First-principles data

formula, case, method, remark, result
non-crystalline In-Zn oxide of metal composition In:Zn = 2:1, "O atom (neighbours Zn at 1.97 Å (which has 4 O), Zn at 1.98 Å (4 O), In at 2.06 Å (4 O), In at 2.35 Å (6 O)), pristine, quenched model 5", r2SCAN meta-GGA, not checked against measurements; a learned potential made the glass, initial-state O 1s core-level shift (CLS) from the mean O binding energy in the defect-free film 0.16 eV
non-crystalline In-Ga oxide of metal composition In:Ga = 2:1, "O atom (bonded to 2 In and 1 Ga; to 3 In and 1 Ga without the defect; 2.70 Å from the defect) at two interstitial H from a split H2 (charge 0; as one H on metal and a hydroxyl; the metals nearest to either H are In at 1.7 Å, Ga at 2.5 Å, In at 2.7 Å, In at 2.8 Å and In at 3.0 Å)", r2SCAN meta-GGA, not checked against measurements; a learned potential made the glass; with the core hole its sign may differ, initial-state O 1s core-level shift (CLS) from the mean O binding energy in the defect-free film 0.02 eV; defect-induced initial-state shift in the O 1s binding energy of the same atom -0.48 eV
amorphous Ga-Zn oxide (Ga:Zn = 1:2), "O atom (bonded to 1 Ga and 2 Zn; 3.43 Å from the defect) at interstitial H (charge +1; as a hydroxyl; nearest metals Zn at 2.4 Å, Zn at 2.5 Å, Ga at 2.6 Å, Zn at 2.7 Å and Ga at 3.4 Å)", r2SCAN meta-GGA, "not checked against measurements; a learned potential made the glass; includes a lasting rearrangement of the glass; without the cell's charged background, about 0.2 eV higher per unit of positive charge; with the core hole its sign may differ", initial-state O 1s core-level shift (CLS) from the mean O binding energy in the defect-free film 0.17 eV; defect-induced initial-state shift in the O 1s binding energy of the same atom -0.09 eV
"In-Ga-Zn oxide (amorphous, 4:1:1 metal atomic ratio)", "O atom (bonded to 2 In and 2 Zn; 2.85 Å from the defect) at an O vacancy with one H 2.6 Å away (charge -1; as H on metal; the missing O was bonded to 3 In and 1 Zn; the metals nearest to the vacant site are Ga at 1.7 Å, In at 1.7 Å, In at 2.5 Å, In at 2.9 Å and Zn at 3.2 Å)", r2SCAN meta-GGA, "not checked against measurements; a learned potential made the glass; metals trap two of the electrons, and in HSE06 such forms are almost never as stable as charge +1; without the cell's charged background, about 0.2 eV higher per unit of positive charge; with the core hole its sign may differ", initial-state O 1s core-level shift (CLS) from the mean O binding energy in the defect-free film -0.24 eV; defect-induced initial-state shift in the O 1s binding energy of the same atom -0.07 eV
"In-Ga-Zn oxide (amorphous, 5:1:6 metal atomic ratio)", "O atom (bonded to 4 Zn; 2.87 Å from the defect) at interstitial H (charge -1; as a hydroxyl; nearest metals Ga at 2.4 Å, In at 2.5 Å, Ga at 2.5 Å, Zn at 2.6 Å and Zn at 2.6 Å)", r2SCAN meta-GGA, "not checked against measurements; a learned potential made the glass; it may ionize in a larger cell; metals trap two of the electrons, and in HSE06 such forms are almost never as stable as charge +1; includes a lasting rearrangement of the glass; without the cell's charged background, about 0.2 eV higher per unit of positive charge; with the core hole its sign may differ", initial-state O 1s core-level shift (CLS) from the mean O binding energy in the defect-free film -0.37 eV; defect-induced initial-state shift in the O 1s binding energy of the same atom 0.01 eV
"In-Ga-Zn oxide (amorphous, 3:2:1 metal atomic ratio)", "O atom (bonded to 2 In and 1 Ga; 3.30 Å from the defect) at an O vacancy with one H 2.9 Å away (charge -1; as H on metal; the missing O was bonded to 1 In, 1 Ga and 2 Zn; the metals nearest to the vacant site are Ga at 1.7 Å, In at 1.9 Å, Zn at 2.2 Å, Zn at 2.3 Å and In at 3.6 Å)", r2SCAN meta-GGA, "not checked against measurements; a learned potential made the glass; it may ionize in a larger cell; metals trap two of the electrons, and in HSE06 such forms are almost never as stable as charge +1; without the cell's charged background, about 0.2 eV higher per unit of positive charge; with the core hole its sign may differ", initial-state O 1s core-level shift (CLS) from the mean O binding energy in the defect-free film 0.21 eV; defect-induced initial-state shift in the O 1s binding energy of the same atom -0.12 eV
amorphous Ga-Zn oxide (Ga:Zn = 1:5), "O atom (bonded to 4 Zn; 3.53 Å from the defect) at an O vacancy holding two H (charge +2; as one H on metal and a hydroxyl; the missing O was bonded to 1 Ga and 3 Zn; nearest metals Ga at 1.8 Å, Zn at 1.9 Å, Zn at 2.5 Å, Ga at 3.2 Å and Zn at 3.2 Å)", r2SCAN meta-GGA, "not checked against measurements; a learned potential made the glass; without the cell's charged background, about 0.2 eV higher per unit of positive charge; with the core hole its sign may differ", initial-state O 1s core-level shift (CLS) from the mean O binding energy in the defect-free film 0.27 eV; defect-induced initial-state shift in the O 1s binding energy of the same atom -0.12 eV
"In-Ga-Zn oxide (amorphous, 1:4:1 metal atomic ratio)", "O atom (bonded to 2 In, 1 Ga and 1 Zn; 2.73 Å from the defect) at interstitial H (charge -1; as H on metal; nearest metals Ga at 1.6 Å, Zn at 1.8 Å, Ga at 2.8 Å, Ga at 2.9 Å and In at 3.1 Å)", r2SCAN meta-GGA, "not checked against measurements; a learned potential made the glass; usually not the lowest form at this charge; includes a lasting rearrangement of the glass; without the cell's charged background, about 0.2 eV higher per unit of positive charge; with the core hole its sign may differ", initial-state O 1s core-level shift (CLS) from the mean O binding energy in the defect-free film 0.03 eV; defect-induced initial-state shift in the O 1s binding energy of the same atom -0.22 eV